DFT results

CdPbGeO4 (Pmc21) was studied in r2SCAN+rVV10, where its average volume per atom equals 13.7 Å³/atom.